1. gaseous SiH3(NHtBu), name: (tert-butylamino)silane: binary-encounter-Bethe (BEB) theory on Hartree-Fock orbitals with an ωB97M-V threshold (remark: not checked against measurements) peak value of the total electron ionisation cross-section Q_ion 16.8 Å², electron energy at the ionization cross section maximum 74 eV
2. MoCl4 adsorbed on Mo(110) precovered with 10.7 Si per nm², 1.12 nm² cell: optB88-vdW//rev-vdW-DF2 (remark: the same calculation in rev-vdW-DF2 missed its lab check on clean surfaces; an adsorbed state may be short-lived; it may split as it lands) change in E_ads with respect to the pristine surface (positive = less strongly bound) 3.39 eV
3. monoclinic HfO2 (P21/c), Cd on Hf's site, net spin 2 μB at charge +2 and 1 μB at charge +1: DD-r²SCAN (remark: the same atoms are lower as another defect) mass-weighted displacement ΔQ between charge states +2 and +1 3.35 amu^½ Å, maximum ionic displacement between the +2 and +1 charge states 0.15 Å
4. otherwise clean Si (001)-2×1 surface with +3.0% in-plane lattice strain, reaction SiH2Cl* → SiH2* + Cl* (decomposition of an adsorbed fragment; the group's Cl moves to a surface Si atom that is three or more bonds from its site, and its Si atom bonds to a surface Si atom that is two bonds from its site) at the two atoms of one dimer (Si-SiH2Cl and Si-Cl), 2.51 nm² cell: rev-vdW-DF2//r²SCAN+rVV10 (remark: r2SCAN+rVV10 missed its lab check on barriers; a bare dimer is flat rather than buckled in some state; on this stretched face a flat dimer may be lower; the path was followed in a higher electronic state) energy barrier measured from an intermediate 0.73 eV, energetic span of the reaction path (largest rise from any state to a later one) 0.73 eV
5. H3O⁺-assisted hydrolysis of SiF3–CH3 (a cluster mimicking low-k organosilica) at the Si–C bond in water, 6 further explicit waters, etchant at 1 mol/L, associative path: PBE0-D3(BJ)/SMD//B3LYP-D4 (remark: this method missed its lab check; probably too high, as the hydronium must stay beside the bond) G(reactant complex) − G(separated reactants) at 25 °C 33.1 kJ/mol, ΔG‡(TS1) vs. separated reactants (Si–O formation + H transfer, 25 °C) 55.9 kJ/mol, ΔG(separated reactants → intermediate adduct) at 25 °C 52.7 kJ/mol, ΔG of TS2 vs. separated reactants (Si–C cleavage + H transfer, 25 °C) 153.1 kJ/mol, ΔG of the product complex vs. separated reactants (25 °C) -48.5 kJ/mol
6. Pt(111) + 0.9 Br nm⁻² (terrace), etch step *PtBr + *Br → PtBr2(g) (the Pt is an adatom, and takes Br from the terrace), 1.07 nm² cell: r²SCAN+rVV10 (remark: not checked against measurements; a higher saddle may lie on the way; its electronic state is in doubt; the open-shell product is less sure) highest overall barrier between any state and a later state, with the desorption step counted 3.99 eV
7. rock salt ZnO with Ca on 4.17% of the cation sites, stress-free, one quasi-random Zn46Ca2O48 cell: r²SCAN+rVV10 cell volume divided by the number of cation sites 19.55 Å^3
8. gas-phase dissociative ionization e⁻ + SiMe3I → SiMe3⁺ + I + 2 e⁻: B2GP-PLYP-D3(BJ)//ωB97X-D3(BJ) (remark: not checked against measurements) thermochemical threshold at 0 K 9.67 eV
9. interstitial O in amorphous In-Ga-Zn oxide (In:Ga:Zn = 5:1:3), at a site where it rests at charge 0 as a peroxide ion, with O bonded to Zn at 2.02 Å, Zn at 2.10 Å, In at 2.23 Å, and O bonded to Zn at 2.00 Å, In at 2.31 Å: HSE06 (remark: a learned potential made the glass; not checked against measurements, and a related check on crystals missed; the RPA puts such levels lower in energy; one site in one model) (0/2-) defect level below the bottom of the conduction band 0.85 eV
10. H2S on clean α-Al2O3(1-102), coverage 0.82 per nm², reacted: split into SH (on Al) and H (on O), 1 S-H bond opened: RPBE-D3//r²SCAN+rVV10 (remark: not checked against measurements; other products may be lower) E_ads for reactive adsorption from the gas phase (negative if exothermic) -1.34 eV
11. low-density a-InGaZnO4 (ρ = 5.24 g/cm³), O atom (bonded to 1 Ga and 2 Zn; to 2 Ga and 1 Zn without the defect; 3.17 Å from the defect) at interstitial H (charge +1; as a hydroxyl; nearest metals In at 2.6 Å, Zn at 2.6 Å, Ga at 2.7 Å, In at 2.8 Å and Zn at 2.8 Å): r²SCAN (remark: such values missed their lab check; a learned potential made the glass) NQCC C_Q for ¹⁷O 4.48 MHz, η (EFG) 0.87
12. amorphous Si3N4 with 4.3 NH2 and 4.3 NH per nm², reaction [C2H3O2]* + Ti(NMe2)4 → NMe2* + [C2H3O2]Ti(NMe2)3 (Ti(NMe2)4 = tetrakis(dimethylamido)titanium) at a full inhibitor layer of acetic acid (bound by AcOH + NH2* → C2H3O2* + NH3; 4.3 per nm²), 1.16 nm² cell: optB88-vdW//r²SCAN+rVV10 (remark: not checked against measurements; its edge-sharing tetrahedra may be unusually reactive; one patch of a glass that a learned potential made; the slab has a lower form) transition-state level, with the zero of energy at the separated reactants 1.91 eV, activation energy from the adsorbed state 3.03 eV, reaction energy from the separated reactants to the adsorbed products 0.38 eV, energy of the separated products relative to the separated reactants -0.39 eV
13. SiO adsorbed on Ru(10-11): rev-vdW-DF2 (remark: this method missed its lab check on binding energies) G_ads (harmonic), 10 Pa, 200 °C -2.24 eV, G_ads (harmonic), 10 Pa, 300 °C -1.99 eV, G_ads (harmonic), 10 Pa, 400 °C -1.74 eV
14. tetragonal (P42/nmc) ZrO2 with Lu on 6.25% of the cation sites and compensating vacancies on 1.56% of the O sites, stress-free, one quasi-random Zr30Lu2O63 cell: r²SCAN (remark: not checked against measurements) calculated VBM–CBM gap (counting any defect levels) 4.4 eV
15. gas-phase dissociation GaMe2(NH3)⁺ → GaMe2 + NH3⁺: ωB97M-V//ωB97X-D3(BJ) (remark: not checked against measurements) dissociation energy D_0 5.78 eV
16. GaN in the NaCl (B1) structure containing 33.3% indium on the metal sites, stress-free, one quasi-random Ga32In16N48 cell: r²SCAN+rVV10 mean net Bader charge of Ga 1.68 e, mean net Bader charge of In 1.68 e, mean net Bader charge of N -1.68 e
17. atomic O adsorbed on amorphous SiO2 with 2.1 OSiMe3 and 2.1 OH per nm², coverage 0.69 per nm²: r²SCAN+rVV10 (remark: not checked against measurements; distant slab atoms move, so it may depend on the cell's size; one small patch, and a learned potential made the glass; the surface is metastable, as it has a lower form; at best metastable, as a reacted form is lower in r2SCAN+rVV10; a bond of the surface opens) electronic adsorption energy ΔE_ads, exothermic negative -1.84 eV, adsorption energy relative to ½ O2 0.99 eV
18. SiI2N(C(CH3)(NCH3))(CH3) adsorbed on Co/Si-terminated CoSi(100): r²SCAN+rVV10//rev-vdW-DF2 (remark: the same calculation in rev-vdW-DF2 missed its lab check; the slab's lower magnetic state isn't used) formation energy referenced to gas-phase CH4, NH3, SiH4, HI and H2 -0.20 eV
19. gaseous MnCl, name: manganese monochloride: ωB97M-V//ωB97X-D3(BJ) (remark: the quintet is spin-contaminated, so the true gap may differ much) septet → quintet electronic energy change ΔEel 0.21 eV
20. adsorbed CH on NiSi(111) (mixed Ni/Si termination, 13.0 Si/nm² preadsorbed), 1.16 nm² cell: rev-vdW-DF2 d_min(C–Si), adsorbate C to surface Si 1.91 Å, intra-adsorbate C–H bond length 1.10 Å
21. first transition state in the aqueous cleavage of the Zr-O bond of Zr(OH)3-OSi(OH)3 (a cluster model of a silicate of Zr) by HF, 3 further explicit waters, etchant at 1 mol/L, a path on which the metal first binds the new group; at this point: Zr-F forms: ωB97M-V/SMD//B3LYP-D4 Zr–O(leaving group) Wiberg bond index 0.69, IAO charge on the central Zr atom 1.75 e, IAO partial charge of the leaving oxygen atom -0.98 e, WBI of the forming Zr–F bond 0.09
22. ScAl7N8 (Cm), B on Sc's site, an ordered alloy: r²SCAN (remark: this charge state isn't settled) r_min(B–N), charge state q = +2 1.52 Å, distance of the B atom from the lattice site, charge +2 0.54 Å, r_min(B–N), charge state q = +1 1.64 Å, distance of the B atom from the lattice site, charge +1 0.11 Å
23. the aqueous reaction CH3COOH + SiF2(OSiH3)2 → SiF2(OSiH3)(OC(O)(CH3)) + SiH3(OH), undissociated molecules at 1 mol/L in pure water, no explicit solvent: DLPNO-CCSD(T)/CBS//B3LYP-D4 plus ωB97M-V/SMD solvation (remark: checked against only a few measurements) free-energy change ΔG from reactants to products at 25 °C 40.7 kJ/mol
24. gas-phase dissociative ionization e⁻ + TiCl4(NCMe) → TiCl3(NCMe) + Cl⁺ + 2 e⁻, NCMe: acetonitrile: B2GP-PLYP-D3(BJ)//ωB97X-D3(BJ) (remark: not checked against measurements) thermochemical threshold at 0 K 16.20 eV